Computed values

Calculations on a neutral missing Zr atom in CuZr₂Sb₃ (P4̄m2) (24-atom cell) with DFT (r2SCAN) yield an average outward displacement of the defect's nearest neighbors of -0.010 Å and a maximum change in position of a host atom of 0.253 Å.
Calculations on Nb replacing Ge in beta-MoGe₂ (I4/mmm) (1 in 18) with MACE-MPA-0 (machine-learned potential) yield an energy of substitution of 0.45 eV.
With HSEsol, we obtain for In replacing Ge (next to 1 Ge and 4 Rh) in Y₂IrRh₃Ge₄ (C222) (1 in 12) a density of states within about 0.4 eV of the Fermi energy of 0.303 states/eV per atom.
With SCAN, we obtain for a neutral P vacancy (site 1 of 3) in GaAl5P6 (P31m) (36-atom cell, from the pure elements) (remark: doubtful: it includes the strain energy of another functional's geometry) a defect formation enthalpy ΔH_f of 4.30 eV.
Calculations on Te replacing Cl in RbGeF₂Cl (P2₁/m) (1 in 6) with DFT (r2SCAN) yield an energy of substitution of 3.04 eV.
Calculations on Cl replacing O in Rb₃IrO₄ (I4/mmm) (6.25% Cl) with HISS yield a theoretical largest E_g near the Fermi energy of 1.958 eV, a theoretical ε(lowest unoccupied) − ε(highest occupied) of 1.958 eV, a M_tot per cell of 7 μ_B and a maximum site-projected spin moment of 0.842 μ_B.
Calculations on a (100)-oriented surface of ZrTaN₃ (Pnma) (8.6 Å film) with DFT-PBEsol yield an electron affinity (EA) of 4.84 eV.
Calculations on neutral Al on the Ga site (site 3 of 5) in Ga₇AlSb₈ (Pmm2) (32-atom cell) with hybrid DFT (HSE06) yield a theoretical largest E_g near the Fermi energy of 0.953 eV and a theoretical ε(lowest unoccupied) − ε(highest occupied) of 0.953 eV.
With hybrid DFT (HSE06), we obtain for Cs₂AsF₅ (I4mm) a theoretical E_g^dir of 6.195 eV.
Calculations on a (010)-oriented surface of Lu₂Si₂O₇ (P2₁/c) (15.9 Å film) with hybrid DFT (HSE06) yield a γ_surf of 1.09 J/m².
Calculations on TaMo₃Se₂S₄Te₂ (Cm) with HISS yield a theoretical band gap E_g of 0.00 eV.
With DFT (LDA), we obtain for a (110)-oriented surface of FeSi₂ (P4/mmm) (11.4 Å film) a density of states within about 0.2 eV of the Fermi energy of 0.382 states/eV per atom.